Calculated properties

When the gas-phase ion-pair formation e⁻ + Ir(C5Me5)(CO) → Ir(CO)⁻ + C5Me5⁺ + e⁻ is calculated with B2GP-PLYP-D3(BJ)//ωB97X-D3(BJ) (remark: not checked against measurements; a ground state's spin is unsure), the thermochemical reaction threshold ΔE(0 K) is 8.75 eV. When a C atom (bonded to H, 2 C and Co, and to Mo of the surface) of intact adsorbed CoCp2 on adsorbate-free Mo(110) (adsorbate coverage of 0.89 per nm²) is calculated with r2SCAN on r2SCAN+rVV10 geometries (remark: partly dissociated, with a bond stretched by over 18%), the net Bader charge of the carbon atom in the ground state is -0.33 e, the Bader charge on C in the core-hole state, including the charge of the hole is -1.25 e and the adsorbate's uptake of Bader electrons in response to core ionisation (overstates the charge transfer) is 0.83. When a lone Rh adatom on a single pseudomorphic Rh layer supported on Ir(111) is calculated with RPBE (remark: the same calculation in r2SCAN+rVV10 missed its lab check on metal adatoms; functionals disagree on its spin; the added element's arrangement is assumed), the Eb of the adatom relative to the free atom (negative = bound) is -3.574 eV. We ran HSE06 at r2SCAN's lattice on a pair made of a magnesium dopant on a silicon site and a phosphorus dopant on a silicon site in beta-Si₃N₄ in P6₃/m, hexagonal (charge -1, C1 symmetry, local vibrational mode: the 3rd highest of 4 found about its light atoms, in a phonon gap) (remark: its lab check passed, but had no case like this; further local modes may be missing) and found that its wave number within the harmonic approximation is 827 cm^-1. When H₂Se on clean Cu(111) (not dissociated, surface concentration 1.14E14 cm-2) is calculated with vdW-DF2 (remark: the same calculation in r2SCAN+rVV10 missed its lab check), the adsorption energy, negative when adsorption is favourable is -0.30 eV. We ran RPBE//r2SCAN+rVV10 on the etch step (*O)3Si(OH) + H2O(g) + NH3(g) → (*O)2Si(OH)2 + *OH + NH3(g) (H2O breaking the Si-O back bond, with NH3 as the proton's relay) on amorphous SiO₂ with a surface OH density of 4.1 nm⁻² (at the Si atom initially coordinated to four O atoms at 1.59, 1.62, 1.64 and 1.65 Å, breaking the 1.62 Å bond, 1.45 nm² supercell) (remark: r2SCAN+rVV10 missed its lab check on barriers; a better way to the gas may need less; one patch of a glass that a learned potential made; one site of one small amorphous model; the saddle covers only part of the step; the surface is metastable, as it has a lower form) and found that its overall activation barrier including desorption (largest uphill energy difference from any state to a later one) is 1.65 eV. We ran r2SCAN+rVV10 on the reaction Ru(dmbd)(CO)3 → Ru(dmbd)(CO)2* + CO* (Ru(dmbd)(CO)3 = tricarbonyl(2,3-dimethylbutadiene)ruthenium) at a full inhibitor layer of bis(dimethylamino)dimethylsilane (bound by SiMe2(NMe2)2 → SiC6H17N2* + ½ H2; 1.9 per nm²) on clean ruthenium (0001) surface (1.57 nm² surface unit cell) (remark: the inhibitors move aside, over an unknown barrier) and found that its smaller reactive Ru-C separation at the transition state is 2.67 Å, its longer reacting Ru-C distance at the transition state is 2.87 Å and its reacting Ru-Ru distance at the TS is 2.78 Å. We ran RPBE//r2SCAN+rVV10 on the reaction PH2C(CH3)3(g) → PHC(CH3)3* + H* (dissociative adsorption) at the two atoms of one dimer (bare As and bare As) on β phase of the clean GaAs(001)-c(4×4) surface (dimer at the centre of its block, simulation cell of 1.28 nm²) (remark: not checked against measurements) and found that its adsorption energy before reaction (negative if bound) is 0.24 eV and its energy change from the separated reactants to the product, at the best site located is 0.56 eV. When a germanium dopant on a strontium site in cubic perovskite TiSrO₃ is calculated with DFT-HSE06 (remark: a further charge may be stable), the upper limit of the stable charge-state range is 2 e and the lowest thermodynamically stable charge state is 0.00 e. We ran PBEsol on rescaled r2SCAN geometries on a free-standing (110) slab, 0.45 nm thick, of MoSi₂ in I4/mmm, tetragonal (2 monolayers) (remark: this method missed its lab check on elements' work functions) and found that its Φ is 4.21 eV. When Hdmap adsorbed on Ni/Si-terminated NiSi(010) (axes b < a < c) (Hdmap: 1-dimethylamino-2-propanol) is calculated with rev-vdW-DF2, the smallest bond length between O of the adsorbate and Si of the surface is 1.86 Å, the smallest bond length between N of the adsorbate and Ni of the surface is 2.24 Å, the length of the C–C bond in the adsorbed state is 1.52 Å, the C–O bond distance in the adsorbate is 1.47 Å and the C–N bond distance in the adsorbate is 1.48 Å. We ran DFT-r2SCAN on a Zn atom (bonded to 4 O; 2.78 Å from the defect) at an O vacancy (charge +2; the missing O was bonded to 2 In and 1 Zn; nearest metals Zn at 2.0 Å, In at 2.5 Å, In at 2.6 Å, Zn at 2.8 Å and Zn at 3.0 Å) in amorphous InGaZnO4 (cooled at 270 K/ps) (remark: not checked against measurements; a learned potential made the glass; includes a lasting rearrangement of the glass; without the cell's charged background, about 0.2 eV higher per unit of positive charge; with the core hole its sign may differ) and found that its Zn 1s XPS binding energy shift (initial-state approximation) referenced to the mean of all Zn sites in the defect-free film is 0.16 eV and its initial-state Zn 1s core-level binding energy shift relative to the same atom in the defect-free structure is 0.07 eV.